DFT results

Within DFT (PBEsol), ordered In0.75Ga0.25As (Amm2, No. 38) is found to have a lattice parameter along the a axis of 4.228 angstrom, a b of 8.467 angstrom and a lattice parameter c of 11.97 angstrom.

Al substituting for Ge (site 1 of 7) in SnGe7C4 (Cm) (1 in 21) was studied in DFT (PBEsol), where its lattice parameter along the a axis equals 13.43 angstrom, its b equals 3.442 angstrom, its lattice parameter c equals 8.598 angstrom, its avg. dopant–NN distance (2 neighbors) equals 2.069 angstrom and its relative variation of the volume per atom equals -0.221 %.

Bi on the Se site in ordered Hf0.5Zr0.5S1.5Se0.5 (P3m1, No. 156) (1-in-4 replacement) was studied in PBE+D3(BJ), where its lattice parameter along the a axis equals 3.616 angstrom, its lattice parameter c equals 11.91 angstrom, its avg. dopant–NN distance (3 neighbors) equals 3.061 angstrom and its relative variation of the volume per atom equals 0.771 %.

Within DFT (PBEsol), HfRu (Cmmm) (under -2% of biaxial strain in the (110) plane) is found to have a lattice parameter along the a axis of 4.448 angstrom, a b of 4.617 angstrom and a lattice parameter c of 3.145 angstrom.

Within r2SCAN meta-GGA, HfTa2Ge6 (C222) is found to have a lattice parameter along the a axis of 5.013 angstrom, a b of 8.642 angstrom, a lattice parameter c of 6.830 angstrom, a density of 10.96 g/cc, a mean NN distance of 2.676 angstrom and a shortest interatomic distance of 2.653 angstrom.

scheelite-type HfGeO4 was studied in DFT (PBE), where its lattice parameter along the a axis equals 4.888 angstrom and its lattice parameter c equals 10.59 angstrom. In the lab, it shows a = 4.862 Å (scheelite, X-ray diffraction).

NiCu2Al (R-3m, No. 166) was studied in DFT (PBEsol), where its lattice parameter along the a axis equals 2.608 angstrom, its lattice parameter c equals 24.34 angstrom, its density equals 7.392 g/cc, its mean NN distance equals 2.506 angstrom and its shortest interatomic distance equals 2.486 angstrom.

Within DFT (PBE), Ag substituting for In in LuAu2In (Fm-3m) (1 in 8) is found to have a lattice parameter along the a axis of 6.921 angstrom, an avg. dopant–NN distance (8 neighbors) of 2.983 angstrom and a relative variation of the volume per atom of -0.461 %.

As2S3 (C2/m, No. 12) was studied in PBE+D3(BJ), where its lattice parameter along the a axis equals 12.85 angstrom, its b equals 3.576 angstrom and its lattice parameter c equals 8.953 angstrom.

ordered In0.5Ga0.5Te (R-3m, No. 166) was studied in r2SCAN meta-GGA, where its lattice parameter along the a axis equals 4.273 angstrom and its lattice parameter c equals 21.08 angstrom.

Within PBE+D3(BJ), ScSbSTe2 (R3m, No. 160) is found to have a lattice parameter along the a axis of 3.998 angstrom, a lattice parameter c of 28.71 angstrom, a density of 5.692 g/cc, a mean NN distance of 2.810 angstrom and an average spacing between adjacent layers of 9.569 angstrom.

Sb on the Se site in ordered Cd0.5Hg0.5S0.5Se0.5 (P3m1, No. 156) (1-in-9 replacement) was studied in DFT (PBEsol), where its lattice parameter along the a axis equals 4.224 angstrom, its lattice parameter c equals 7.004 angstrom, its avg. dopant–NN distance (4 neighbors) equals 2.715 angstrom and its relative variation of the volume per atom equals 0.804 %.

P on the Si site in ordered Sn0.125Ge0.75Si0.125 (P3m1, No. 156) (1-in-4 replacement) was studied in DFT (PBE), where its lattice parameter along the a axis equals 4.135 angstrom, its lattice parameter c equals 13.48 angstrom, its avg. dopant–NN distance (4 neighbors) equals 2.501 angstrom and its relative variation of the volume per atom equals 0.121 %.

Within DFT (PBEsol), Ge on the In site in elpasolite Cs2AgInCl6 (1-in-4 replacement) is found to have a lattice parameter along the a axis of 10.34 angstrom, an avg. dopant–NN distance (6 neighbors) of 2.493 angstrom and a relative variation of the volume per atom of -1.260 %.

Within DFT (PBEsol), Zr6P2O (C2/m) is found to have a lattice parameter along the a axis of 10.66 angstrom, a b of 3.507 angstrom and a lattice parameter c of 8.303 angstrom.

Within PBE+D3(BJ), Br substituting for Te (site 2 of 2) in Ga8Te2Se5S (P3m1) (16.7% Br) is found to have a lattice parameter along the a axis of 3.825 angstrom, a lattice parameter c of 32.07 angstrom, an avg. dopant–NN distance (3 neighbors) of 2.644 angstrom and a relative variation of the volume per atom of -0.650 %.